Calculated properties

Within HSE06 hybrid DFT, tetragonal K2CdSnS4 [I-4, tetragonal] is found to have an effective mass of electrons of 0.35 m₀.
orthorhombic Cs4CuBr3 [Cmmm, orthorhombic] was studied in HSE06 hybrid DFT, where its effective mass of electrons equals 0.60 m₀.
Within r2SCAN meta-GGA, orthorhombic K2TlBr3 [Immm, orthorhombic] is found to have an effective mass of electrons of 0.53 m₀.
Within r2SCAN meta-GGA, Cs2PbZn2S4 [C2/m] is found to have an effective mass of electrons of 0.50 m₀.
CaSn2Se3 [C2/m] was studied in GGA-PBEsol (remark: doubtful: it relaxed to a cell whose proportions differ from the given one's by over 8%), where its effective mass of electrons equals 0.16 m₀.
A free-standing 2D crystal of rhombohedral Bi2PoSe2 [R3m, rhombohedral] (1-layer-thick film) was studied in vdW-DF-C09, where its effective mass of electrons equals 0.07 m₀.
monoclinic Sn4GeS5Se5 [Cm, monoclinic] was studied in r2SCAN+D3(BJ), where its effective mass of electrons equals 0.43 m₀.
orthorhombic BaSr3O8 [Immm, orthorhombic] was studied in r2SCAN meta-GGA, where its effective mass of electrons equals 0.61 m₀.
Cu2SnCl6 [R3] was studied in DFT-LDA, where its effective mass of electrons equals 0.38 m₀.
triclinic C7NH3Se [P1, triclinic] was studied in r2SCAN+D3(BJ) (remark: doubtful), where its effective mass of electrons equals 0.45 m₀.
Within vdW-DF3-opt1, Cu2HfSe2S [P21/m] is found to have an effective mass of electrons of 0.47 m₀.
Within r2SCAN meta-GGA, cubic Na3LiCa4Tl4Sn4 [P-43m, cubic] (remark: doubtful: the gap is so narrow that the bands may be inverted) is found to have an effective mass of electrons of 0.20 m₀.